First-principles data

Compound	Space group	Case	Functional	Remark	Result	experiment
Al6As5P	P31m	-	PET-OMat-S (machine-learned potential)	-	volume per atom 23.1 Å^3/atom	-
In2AlP3(10-10) surface	P-3m1, No. 164	6.6 Å thick	DFT (PBE)	-	electron affinity 4.08 eV	-
HfAl4NbC6	C2/m, No. 12	-	optB88-vdW	doubtful: it includes the strain energy of another functional's geometry	mixing energy relative to Hf5NbC6 and Al5NbC6 in the C2/m structure 76.99 meV/atom	-
zinc-blende cadmium selenide	F-43m, No. 216	Sb atom occupying a Se lattice site, on 1 of 16 sublattice sites	DFT (PBEsol)	-	a 6.113 Å; ⟨dNN⟩ (dopant site, 4-fold coordination) 2.726 Å; volumetric strain based on volume per atom 1.130 %	-
CuZnSe2	R3m, No. 160	-	DFT (PBE)	-	density of states within about 0.4 eV of the Fermi energy 0.521 states/eV per atom	-
B2 TiCo(110) surface	Pm-3m, No. 221	6.3 Å thick	DFT (PBE)	-	work function Φ 4.14 eV	-
Ti2N2O	Cmc21, No. 36	neutral interstitial N, 30-site supercell	DFT (PBE)	-	largest host-atom relaxation distance 0.668 Å	-
MgFeB4(11-20) surface	P6/mmm, No. 191	7.5 Å thick	DFT (PBE)	-	mean distance to the closest neighbouring atom 1.913 Å; distance between the top and bottom atomic planes of the slab 6.079 Å; minimum nearest-neighbour distance 1.660 Å	-
RuNiGe2(001) surface	P21, No. 4	14.2 Å thick	revPBE	doubtful: it includes the strain energy of another functional's geometry	surface formation energy 1.67 J/m^2	-
Al3P2As(100) surface	Pmn21, No. 31	7.9 Å thick	HSE06@PBE	-	electron affinity 4.01 eV	-
PbSn4Se5	I4/mmm, No. 139	-	DFT (PBE)	-	a 4.301 Å; unit-cell edge length c 30.43 Å	-
hexagonal Gd2O3	P-3m1	(0001) surface, 6.0 Å film	DFT (PBE)	-	electron affinity 2.98 eV	Gd2O3 (Ia-3): electron affinity 2.5 eV